{"compound": "LiBaF3", "space_group": "Pm-3m", "system": "+4.5% shear strain between [110] and [001]", "method": "DFT (PBEsol)", "lowest q = 0 optical phonon frequency ν_opt (minus sign if imaginary) [cm-1]": 110.4, "direction-averaged optical dielectric constant": 2.683, "directionally averaged long-wavelength refractive index": 1.638, "observed": "unstrained LiBaF3 (Pm-3m): refractive index 1.5 (at 589 nm)"}
{"compound": "YLuO3", "space_group": "P3m1", "method": "DFT (PBEsol)", "V/N [Å3/atom]": 12.9}
{"compound": "rhodium ditelluride (RhTe2)", "space_group": "Pnnm", "system": "[010] axis strained by +1%, remaining dimensions unchanged", "method": "DFT (PBEsol)", "ΔE vs. the undeformed cell [meV atom⁻¹]": 1.169, "axial stress under uniaxial loading (tensile positive) [GPa]": 1.740}
{"compound": "K4TiSe4", "space_group": "P-43m", "method": "hybrid DFT (HSE06)", "calculated smallest direct gap [eV]": 3.249}
{"compound": "Sr2EuIn7", "space_group": "Cmcm", "method": "PBE+U", "a-axis lattice constant [angstrom]": 5.083, "b lattice parameter [angstrom]": 12.05, "cell parameter along the c axis [angstrom]": 19.69}
{"compound": "In2Ga3AlP6", "space_group": "Cm", "method": "PET-OMAD-S (machine-learned potential)", "G_VRH [GPa]": 37.81, "E_Hill [GPa]": 96.83, "Voigt-Reuss-Hill Poisson ratio ν_VRH": 0.280, "empirically predicted hardness H_V [GPa]": 5.710, "longitudinal wave velocity of the polycrystalline aggregate [km/s]": 5.478, "S-wave velocity of the polycrystalline material [km/s]": 3.026}
{"compound": "Mg4SSe2Te", "space_group": "P3m1", "method": "PET-MAD-S 1.6 (machine-learned potential)", "G_VRH [GPa]": 16.79, "E_Hill [GPa]": 44.89, "c11 [GPa]": 70.07, "c12 [GPa]": 36.08, "c13 [GPa]": 31.96, "c33 [GPa]": 72.55}
{"compound": "W2MoGe3Si3", "space_group": "Cm", "system": "+0.75% biaxial strain in the (001) plane", "method": "DFT (PBE)", "distance from Si to its farthest first-shell neighbor [angstrom]": 2.778, "ε_⊥ (normal to the (001) plane) [%]": -0.273}
{"compound": "In3Ga2BN6", "space_group": "P3m1", "system": "under an applied pressure of 5 GPa", "method": "SCAN", "calculated energy gap [eV]": 0.46}
{"compound": "AlGaPSb", "space_group": "Pm", "method": "DFT-LDA", "remark": "doubtful", "average electron effective mass [m_e]": 0.15}
{"compound": "WMoN2", "space_group": "Pmm2", "method": "SevenNet-l3i5 (machine-learned potential)", "G_VRH [GPa]": 84.52, "E_Hill [GPa]": 234.2, "Voigt-Reuss-Hill Poisson ratio ν_VRH": 0.385, "longitudinal wave velocity of the polycrystalline aggregate [km/s]": 6.069, "S-wave velocity of the polycrystalline material [km/s]": 2.622, "elastic-constant Debye temperature T_D [K]": 404.1}
{"compound": "Ru4CoNiAl6", "space_group": "Cmmm", "system": "(001) in-plane biaxial strain of +2%", "method": "MACE-MPA-0 (machine-learned potential)", "V/N [Å3/atom]": 13.4}